Calculated properties

DFT-r2SCAN gives an Ir-on-C substitution in cubic HfC (Fm3̄m, No. 225) (chemical-potential range limited by precipitation of the pure elements or by vacancies forming spontaneously, without other compounds as competing phases) (remark: not checked against measurements) a dissolution energy of Ir from bulk Ir (Hf-rich) of 4.06 eV and a dissolution energy of Ir from bulk Ir (C-rich) of 5.50 eV.

PBEsol on r²SCAN geometries gives an Zn atom dissolved interstitially in amorphous SiBCN with 8% H content (charge state q = 0, lowest-energy site per supercell, averaged over supercells) (remark: not checked against measurements; the glass is a bond-switching model; the guest binds to a flaw of the glass in some cells; the glass settled further in some cells) a dissolution energy relative to bulk Zn of -0.64 eV and a solution energy relative to a free zinc atom of -2.22 eV.

PBEsol on r²SCAN geometries predicts that a Zn-on-Ta substitution in hexagonal TaB₂ (P6/mmm, No. 191) (remark: not checked against measurements) has a dissolution energy of Zn with elemental bulk Zn and Ta as reference states of 2.90 eV.

HSE06 on r²SCAN geometries gives an extra Ga atom in amorphous SiOₓ with x = 1.75 (charge +3, Fermi level at mid-gap, mean over cells' lowest sites) (remark: not checked against measurements; the glass is a bond-switching model) a solution energy relative to a free gallium atom of 3.81 eV.

RPBE on r²SCAN geometries predicts that a Fe-on-Si substitution in tetragonal WSi₂ (I4/mmm, No. 139) (chemical-potential range limited by precipitation of the pure elements or by vacancies forming spontaneously, without other compounds as competing phases) (remark: not checked against measurements; may not be converged with the cell's size) has a dissolution energy of Fe from bulk Fe (W-rich) of 1.10 eV and a dissolution energy of Fe from bulk Fe (Si-rich) of 1.55 eV.

PBEsol on r²SCAN geometries predicts that a Bi-on-Si substitution in orthorhombic NiSi (Pnma, No. 62) (chemical-potential range limited by precipitation of the pure elements or by vacancies forming spontaneously, without other compounds as competing phases) (remark: not checked against measurements) has a dissolution energy of Bi from bulk Bi (Ni-rich) of 1.76 eV and a dissolution energy of Bi from bulk Bi (Si-rich) of 2.94 eV.

optB86b-vdW on r²SCAN geometries gives Ni on Ru's site in Ru2Al3 (I4/mmm) (rich limits set by the pure elements or spontaneous vacancies, ignoring other compounds) (remark: not checked against measurements) a dissolution energy of Ni from bulk Ni (Ru-rich) of 0.29 eV and a dissolution energy of Ni from bulk Ni (Al-rich) of -1.38 eV.

optB86b-vdW on r²SCAN geometries predicts that V on Si's site in TiSi2 (Cmcm) (the lowest of the inequivalent sites, rich limits set by the pure elements or spontaneous vacancies, ignoring other compounds) (remark: not checked against measurements) has a dissolution energy of V from bulk V (Ti-rich) of -0.20 eV and a dissolution energy of V from bulk V (Si-rich) of 0.64 eV.

r²SCAN+rVV10 on r²SCAN geometries gives an extra Pt atom in amorphous Al2O3 (charge -1, Fermi level at mid-gap, mean over cells' lowest sites) (remark: not checked against measurements; a learned potential made the glass) a dissolution energy relative to bulk Pt of 3.90 eV and a solution energy relative to a free platinum atom of -2.21 eV.

RPBE on rescaled r²SCAN geometries gives P trapped at a vacancy of Ta in Ta2N (P-31m) (P next to 5 Ta and 1 N, host N displaced off the lattice sites, including the vacancy's formation, P taken from PH3 with release of H2, removed Ta referred to the pure element) (remark: not checked against measurements) an E_sol (no ZPE) of 2.41 eV and an energy of solution corrected for zero-point vibrations using r2SCAN frequencies of 2.25 eV.

RPBE on r²SCAN geometries gives Ta at a substitutional site in cubic W (Pm3̄n, No. 223) (most stable of the symmetry-inequivalent sites) (remark: not checked against measurements) a dissolution energy of Ta, referenced to bulk Ta of -0.26 eV.

optB86b-vdW on r²SCAN geometries gives Ni at a substitutional site in cubic Au (Fm3̄m, No. 225) (remark: not checked against measurements) a dissolution energy of Ni, referenced to bulk Ni of 0.39 eV.

DFT-r2SCAN predicts that a Bi-on-Al substitution in cubic NiAl (Pm3̄m, No. 221) (remark: not checked against measurements) has a dissolution energy of Bi with elemental bulk Bi and Al as reference states of 3.78 eV.

RPBE on r²SCAN geometries gives a Fe-on-N substitution in tetragonal W₂N (I4₁/amd, No. 141) (remark: not checked against measurements; the host's order may not be its lowest) a solution energy of Fe relative to bulk Fe and N₂ of 3.73 eV.

PBEsol on r²SCAN geometries predicts that a Zn-on-N substitution in hexagonal TaN (P6̄2m, No. 189) (remark: not checked against measurements; may not be converged with the cell's size) has a solution energy of Zn relative to bulk Zn and N₂ of 8.03 eV.

RPBE on r²SCAN geometries predicts that V on Ir's site in IrSi (Pnma) (rich limits set by the pure elements or spontaneous vacancies, ignoring other compounds) (remark: not checked against measurements) has a dissolution energy of V from bulk V (Ir-rich) of 0.66 eV and a dissolution energy of V from bulk V (Si-rich) of -0.66 eV.

optB86b-vdW on r²SCAN geometries gives Cr on Nb's site in NbN (P-6m2) (rich limits set by the pure elements or spontaneous vacancies, ignoring other compounds) (remark: not checked against measurements) a dissolution energy of Cr from bulk Cr (Nb-rich) of 1.87 eV and a dissolution energy of Cr from bulk Cr (N-rich) of -0.81 eV.

DFT-r2SCAN predicts that Ca at a substitutional site in cubic Ta (Im3̄m, No. 229) (remark: not checked against measurements; may not be converged with the cell's size) has a dissolution energy of Ca, referenced to bulk Ca of 3.27 eV.

DFT-r2SCAN gives a La-on-Al substitution in cubic PtAl₂ (Fm3̄m, No. 225) (remark: not checked against measurements; may not be converged with the cell's size) a dissolution energy of La with elemental bulk La and Al as reference states of 1.52 eV.

DFT-r2SCAN gives a B interstitial in trigonal Ta₂C (P3̄m1, No. 164) (lowest-energy site, B coordinated by 6 Ta and 2 C, referenced to α-rhombohedral B) (remark: not checked against measurements) an E_sol (no ZPE) of 0.29 eV.

DFT-r2SCAN predicts that a Sb interstitial in trigonal Nb₂N (P3̄1m, No. 162) (remark: not checked against measurements; a lower, disordered structure isn't counted; it pushes an atom of N off its site) has a dissolution energy of Sb, referenced to bulk Sb of 7.94 eV.

r²SCAN on r²SCAN+rVV10 geometries predicts that one H2 molecule in amorphous Sc2O3 (at one cell's lowest site, centred 1.95 Å from the nearest atom of the undisturbed glass, closest contact H to O 1.85 Å) (remark: not checked against measurements; a learned potential made the glass; bonds of the glass change; for the intact gas, which may also react with the glass) has a ΔE_sol (free gas → dissolved state, negative if exothermic) of 0.79 eV.

RPBE on r²SCAN geometries gives Mg at a substitutional site in hexagonal Os (P6₃/mmc, No. 194) (remark: not checked against measurements) a dissolution energy of Mg, referenced to bulk Mg of 1.11 eV.

RPBE on r²SCAN geometries gives a Fe-on-N substitution in cubic WN (Pm3̄m, No. 221) (remark: not checked against measurements) a solution energy of Fe relative to bulk Fe and N₂ of 2.15 eV.

PBEsol on r²SCAN geometries gives an added W atom in a-HfO₂ (charge state +1, EF at midgap, averaged over the lowest-energy site of each cell) (remark: not checked against measurements; a learned potential made the glass; charge or spin leaves the guest in some cells; an electronic state is unsure; the glass settled further in some cells) a dissolution energy relative to bulk W of 3.51 eV and a solution energy relative to a free tungsten atom of -5.63 eV.

optB86b-vdW on r²SCAN geometries predicts that a Ta-on-Si substitution in hexagonal NbSi₂ (P6₂22, No. 180) (remark: not checked against measurements) has a dissolution energy of Ta with elemental bulk Ta and Si as reference states of 1.96 eV.

DFT-r2SCAN gives Pt on Si's site in Ti3SiC2 (P63/mmc) (remark: not checked against measurements) a dissolution energy of Pt with elemental bulk Pt and Si as reference states of -0.13 eV.

optB86b-vdW on r²SCAN geometries predicts that a Bi-on-Ni substitution in orthorhombic Ni₂Si (Pnma, No. 62) (most stable of the symmetry-inequivalent sites) (remark: not checked against measurements) has a dissolution energy of Bi with elemental bulk Bi and Ni as reference states of 5.36 eV.

r²SCAN+rVV10 on rescaled r²SCAN geometries gives B bound to the Mo vacancy in cubic Mo₃Al (Pm3̄n, No. 223) (11 Mo and 1 Al around B, one Al relocated from its own site to the Mo sublattice, vacancy creation counted, references α-rhombohedral B and pure Mo) (remark: not checked against measurements) an E_sol (no ZPE) of 2.59 eV.

r²SCAN+rVV10 on rescaled r²SCAN geometries gives a F interstitial in cubic RuTi (Pm3̄m, No. 221) (F incorporated from HF with loss of H₂, at its preferred site coordinated to 2 Ru and 4 Ti) (remark: not checked against measurements) an E_sol (no ZPE) of 3.42 eV and an energy of solution corrected for zero-point vibrations using r2SCAN frequencies of 3.36 eV.

r²SCAN on r²SCAN+rVV10 geometries predicts that one N2 molecule in non-crystalline LaAlO₃ (energetically preferred site in one glass model, centered 2.39 Å from the nearest atom of the unperturbed network, closest approach N–Al at 2.25 Å) (remark: not checked against measurements; a learned potential made the glass; bonds of the glass change) has a ΔE_sol (free gas → dissolved state, negative if exothermic) of 0.95 eV.

RPBE on r²SCAN geometries gives a Pt interstitial in trigonal V₂N (P3̄1m, No. 162) (remark: not checked against measurements) a dissolution energy of Pt, referenced to bulk Pt of 4.51 eV.